Simulation summary

Task: estimate the PBEsol result for a neutral Li interstitial in α-quartz GeO2 (P3221) (27-atom cell).
Answer: computed largest E_g near the Fermi energy 3.099 eV and computed ε(lowest unoccupied) − ε(highest occupied) 0.000 eV
In the lab, undoped GeO2 (hexagonal, quartz type, P3121) shows a band gap of 6.6 eV.

Q: What does PBE give for a neutral Ti antisite on the Al site (TiAl) (next to 8 Al, 1 Ti and 3 W) in monoclinic TiWAl6 (C2/m) (supercell size: 24 atoms)?
A: The average outward relaxation of the first-neighbor shell around the defect is -0.011 Å and the maximum change in position of a host atom is 0.042 Å.

Task: estimate the optB86b-vdW result for the (110) face of monoclinic LiAsSe2 (C2/m) (16.3 Å thick) (remark: doubtful: it includes the strain energy of another functional's geometry).
Answer: surface energy γ 0.30 J/m²

Q: What does rigid-ion Morse (force field) give for SnSiO4 (P21) (remark: doubtful: it relaxed to a cell whose proportions differ from the given one's by over 8%)?
A: The arithmetic mean of the Voigt and Reuss shear moduli is 30.22 GPa, the Young's modulus (Voigt–Reuss–Hill average) is 62.91 GPa, the polycrystalline Poisson's ratio ν (Hill average) is 0.041, the v_L (polycrystal) is 3.962 km/s, the v_t (polycrystal) is 2.741 km/s and the elastic-constant Debye temperature T_D is 364.0 K.